DFT-PBE gives platinum in Fm$\bar{3}$m an electronic density of states near the Fermi level (within about 0.2 eV) of 1.901 states/eV per atom and a Fermi velocity averaged over the Fermi surface of 4.082 10⁵ m/s. HSE06@PBE predicts that AuAlCl4 in C2/m (at 3 GPa) has a computed min. direct gap of 3.202 eV. DFT-PBE predicts that Fe$_{2}$Co$_{3}$Ag$_{3}$ in P4mm (-0.75% uniaxial strain along [001]) has an electronic density of states near the Fermi level (within about 0.2 eV) of 0.760 states/eV per atom and a largest local magnetic moment (spin contribution) of 2.868 Bohr magnetons. MACE-MPA-0 (machine-learned potential) predicts that GeSi$_{2}$O$_{6}$ in C2 has a V/N of 13.6 Å^3/atom. DFT-PBEsol predicts that hexagonal lanthanum oxysulphide (+2.4% biaxial strain in the (10-10) plane) has a static ε$_{r}$ of 17.7. DFT-PBEsol predicts that HfTi$_{3}$CN$_{3}$ in Amm2 (on the lattice of HfZr3CN3) has a mean NN distance of 2.242 Å and a ⟨d⟩ from the Ti site to its 6 NNs of 2.282 Å. DFT-PBE predicts that HfZrNbN$_{3}$ in Imm2 (+2% uniaxial strain along [100]) has a computed band gap of 0.00 eV. DFT-PBEsol gives MoCo2Ni in Pmm2 (on the lattice of MnCo2Ni) a magnetization M of 0.42 Bohr magnetons per atom.